Calculated properties

formula & space group & system & method & result \\
\hline
Na3TaO4 & C2/c & gap: G0W0 & the Bethe-Salpeter equation (on r2SCAN's bands) & BSE-calculated electron–hole binding energy of the lowest-lying spin-singlet exciton 1.945 eV; energy of the first bright exciton relative to the lowest singlet exciton 209 meV; offset above S1 of the lowest singlet exciton that is not optically dark 3 meV; total oscillator strength of the lowest bright exciton 0.12 per nm³; polarization-maximized oscillator strength of the lowest bright excitonic transition 0.4 per nm³; energy of the lowest singlet exciton relative to the lowest triplet 448.4 meV \\
B₂₁CdN₂₁ & P6̄, No. 174 & gap: G0W0 & the Bethe-Salpeter equation (on r2SCAN's bands) & BSE-calculated electron–hole binding energy of the lowest-lying spin-singlet exciton 1.275 eV; total oscillator strength of the lowest bright exciton 1.93 per nm³; polarization-maximized oscillator strength of the lowest bright excitonic transition 2.9 per nm³; energy of the lowest singlet exciton relative to the lowest triplet 1652.6 meV \\
CeCl₆Cs₂ & P3̄m1, No. 164 & - & the Bethe-Salpeter equation (on r2SCAN's bands) & BSE-calculated electron–hole binding energy of the lowest-lying spin-singlet exciton 1.884 eV; energy of the first bright exciton relative to the lowest singlet exciton 314 meV; total oscillator strength of the lowest bright exciton 0.14 per nm³; energy of the lowest singlet exciton relative to the lowest triplet 2.6 meV \\
In₂O₄Sr & Fd3̄m, No. 227 & - & the Bethe-Salpeter equation (on r2SCAN's bands) & BSE-calculated electron–hole binding energy of the lowest-lying spin-singlet exciton 0.300 eV; energy of the lowest singlet exciton relative to the lowest triplet 27.9 meV \\
BaHI & P4/nmm, No. 129 & - & the Bethe-Salpeter equation (on r2SCAN's bands) & BSE-calculated electron–hole binding energy of the lowest-lying spin-singlet exciton 0.284 eV; energy of the lowest singlet exciton relative to the lowest triplet 20.6 meV \\
Cd₂CeF₄O₂ & P3̄m1, No. 164 & - & the Bethe-Salpeter equation (on r2SCAN's bands) & BSE-calculated electron–hole binding energy of the lowest-lying spin-singlet exciton 1.264 eV; energy of the first bright exciton relative to the lowest singlet exciton 103 meV; total oscillator strength of the lowest bright exciton 0.76 per nm³; polarization-maximized oscillator strength of the lowest bright excitonic transition 1.1 per nm³; energy of the lowest singlet exciton relative to the lowest triplet 174.5 meV \\
AsCsSe₂ & Cm, No. 8 & - & the Bethe-Salpeter equation (on r2SCAN's bands) & BSE-calculated electron–hole binding energy of the lowest-lying spin-singlet exciton 1.311 eV; energy of the first bright exciton relative to the lowest singlet exciton 623 meV; total oscillator strength of the lowest bright exciton 0.45 per nm³; polarization-maximized oscillator strength of the lowest bright excitonic transition 1.4 per nm³; energy of the lowest singlet exciton relative to the lowest triplet 477.1 meV \\
cubic BiF₃ & - & - & the Bethe-Salpeter equation (on r2SCAN's bands) & BSE-calculated electron–hole binding energy of the lowest-lying spin-singlet exciton 0.405 eV; energy of the first bright exciton relative to the lowest singlet exciton 0.000 meV; total oscillator strength of the lowest bright exciton 21.45 per nm³; polarization-maximized oscillator strength of the lowest bright excitonic transition 21.5 per nm³; energy of the lowest singlet exciton relative to the lowest triplet 87.3 meV \\
CaSiN2 & I-42d & gap: G0W0 & the Bethe-Salpeter equation (on r2SCAN's bands) & BSE-calculated electron–hole binding energy of the lowest-lying spin-singlet exciton 0.669 eV; energy of the first bright exciton relative to the lowest singlet exciton 0.000 meV; offset above S1 of the lowest singlet exciton that is not optically dark 0.000 meV; total oscillator strength of the lowest bright exciton 0.76 per nm³; polarization-maximized oscillator strength of the lowest bright excitonic transition 1.1 per nm³; energy of the lowest singlet exciton relative to the lowest triplet 116.5 meV \\
K4H3Cl & Pm-3m & - & the Bethe-Salpeter equation (on r2SCAN's bands) & BSE-calculated electron–hole binding energy of the lowest-lying spin-singlet exciton 1.076 eV; energy of the first bright exciton relative to the lowest singlet exciton 0.000 meV; total oscillator strength of the lowest bright exciton 6.53 per nm³; energy of the lowest singlet exciton relative to the lowest triplet 464.0 meV \\
BaIn2O4 & Fd-3m & gap: G0W0 & the Bethe-Salpeter equation (on r2SCAN's bands) & BSE-calculated electron–hole binding energy of the lowest-lying spin-singlet exciton 0.293 eV; energy of the first bright exciton relative to the lowest singlet exciton 253 meV; offset above S1 of the lowest singlet exciton that is not optically dark 253 meV; energy of the lowest singlet exciton relative to the lowest triplet 28.6 meV \\
KLuMgS₃ & Cmcm, No. 63 & - & the Bethe-Salpeter equation (on r2SCAN's bands) & BSE-calculated electron–hole binding energy of the lowest-lying spin-singlet exciton 0.537 eV; energy of the first bright exciton relative to the lowest singlet exciton 0.000 meV; offset above S1 of the lowest singlet exciton that is not optically dark 0.000 meV; total oscillator strength of the lowest bright exciton 1.52 per nm³; polarization-maximized oscillator strength of the lowest bright excitonic transition 4.6 per nm³; energy of the lowest singlet exciton relative to the lowest triplet 143.7 meV \\
As₂BaGa₂O₇ & R3̄, No. 148 & gap: G0W0 & the Bethe-Salpeter equation (on r2SCAN's bands) & BSE-calculated electron–hole binding energy of the lowest-lying spin-singlet exciton 1.338 eV; energy of the first bright exciton relative to the lowest singlet exciton 0.000 meV; offset above S1 of the lowest singlet exciton that is not optically dark 0.000 meV; total oscillator strength of the lowest bright exciton 4.60 per nm³; polarization-maximized oscillator strength of the lowest bright excitonic transition 6.9 per nm³; energy of the lowest singlet exciton relative to the lowest triplet 829.5 meV \\
Li₃NbO₄ & C2/m, No. 12 & gap: G0W0 & the Bethe-Salpeter equation (on r2SCAN's bands) & BSE-calculated electron–hole binding energy of the lowest-lying spin-singlet exciton 1.974 eV; energy of the first bright exciton relative to the lowest singlet exciton 354 meV; offset above S1 of the lowest singlet exciton that is not optically dark 0.000 meV; total oscillator strength of the lowest bright exciton 0.29 per nm³; polarization-maximized oscillator strength of the lowest bright excitonic transition 0.9 per nm³; energy of the lowest singlet exciton relative to the lowest triplet 392.7 meV \\
oldhamite (CaS) & - & gap: G0W0 & the Bethe-Salpeter equation (on r2SCAN's bands) & BSE-calculated electron–hole binding energy of the lowest-lying spin-singlet exciton 0.326 eV; energy of the first bright exciton relative to the lowest singlet exciton 26 meV; total oscillator strength of the lowest bright exciton 5.94 per nm³; polarization-maximized oscillator strength of the lowest bright excitonic transition 5.9 per nm³; energy of the lowest singlet exciton relative to the lowest triplet 74.7 meV \\
AgKO & I4/mmm, No. 139 & - & the Bethe-Salpeter equation (on r2SCAN's bands) & BSE-calculated electron–hole binding energy of the lowest-lying spin-singlet exciton 0.790 eV; energy of the first bright exciton relative to the lowest singlet exciton 331 meV; total oscillator strength of the lowest bright exciton 0.43 per nm³; polarization-maximized oscillator strength of the lowest bright excitonic transition 0.6 per nm³; energy of the lowest singlet exciton relative to the lowest triplet 231.7 meV \\
InAlF4 & P4/mmm & - & the Bethe-Salpeter equation (on r2SCAN's bands) & BSE-calculated electron–hole binding energy of the lowest-lying spin-singlet exciton 0.887 eV; energy of the first bright exciton relative to the lowest singlet exciton 0.000 meV; total oscillator strength of the lowest bright exciton 8.08 per nm³; polarization-maximized oscillator strength of the lowest bright excitonic transition 12.1 per nm³; energy of the lowest singlet exciton relative to the lowest triplet 764.6 meV \\
Ga₃I₁₂LiNa₂ & I4̄, No. 82 & - & the Bethe-Salpeter equation (on r2SCAN's bands) & BSE-calculated electron–hole binding energy of the lowest-lying spin-singlet exciton 1.195 eV; total oscillator strength of the lowest bright exciton 0.51 per nm³; polarization-maximized oscillator strength of the lowest bright excitonic transition 1.5 per nm³; energy of the lowest singlet exciton relative to the lowest triplet 267.0 meV \\
K₂S₂ & P6̄2m, No. 189 & - & the Bethe-Salpeter equation (on r2SCAN's bands) & BSE-calculated electron–hole binding energy of the lowest-lying spin-singlet exciton 1.547 eV; offset above S1 of the lowest singlet exciton that is not optically dark 0.000 meV; energy of the lowest singlet exciton relative to the lowest triplet 640.1 meV \\
O₂Sr & I4/mmm, No. 139 & - & the Bethe-Salpeter equation (on r2SCAN's bands) & BSE-calculated electron–hole binding energy of the lowest-lying spin-singlet exciton 1.812 eV; energy of the first bright exciton relative to the lowest singlet exciton 0.000 meV; offset above S1 of the lowest singlet exciton that is not optically dark 0.000 meV; total oscillator strength of the lowest bright exciton 0.12 per nm³; polarization-maximized oscillator strength of the lowest bright excitonic transition 0.2 per nm³; energy of the lowest singlet exciton relative to the lowest triplet 1106.9 meV \\
CuGaI₄ & I4̄, No. 82 & - & the Bethe-Salpeter equation (on r2SCAN's bands) & BSE-calculated electron–hole binding energy of the lowest-lying spin-singlet exciton 0.429 eV; energy of the lowest singlet exciton relative to the lowest triplet 88.9 meV \\
Al₂H₈KNa & R3̄m, No. 166 & - & the Bethe-Salpeter equation (on r2SCAN's bands) & BSE-calculated electron–hole binding energy of the lowest-lying spin-singlet exciton 1.328 eV; energy of the first bright exciton relative to the lowest singlet exciton 0.000 meV; offset above S1 of the lowest singlet exciton that is not optically dark 0.000 meV; total oscillator strength of the lowest bright exciton 6.85 per nm³; polarization-maximized oscillator strength of the lowest bright excitonic transition 10.3 per nm³; energy of the lowest singlet exciton relative to the lowest triplet 448.0 meV \\
AsBrS & Pna2₁, No. 33 & - & the Bethe-Salpeter equation (on r2SCAN's bands) & BSE-calculated electron–hole binding energy of the lowest-lying spin-singlet exciton 0.377 eV; energy of the first bright exciton relative to the lowest singlet exciton 0.000 meV; total oscillator strength of the lowest bright exciton 0.33 per nm³; polarization-maximized oscillator strength of the lowest bright excitonic transition 1.0 per nm³; energy of the lowest singlet exciton relative to the lowest triplet 141.1 meV \\
Ag₃Cr₄O₁₆Rb₅ & P3̄m1, No. 164 & - & the Bethe-Salpeter equation (on r2SCAN's bands) & BSE-calculated electron–hole binding energy of the lowest-lying spin-singlet exciton 1.483 eV; offset above S1 of the lowest singlet exciton that is not optically dark 80 meV; energy of the lowest singlet exciton relative to the lowest triplet 384.3 meV \\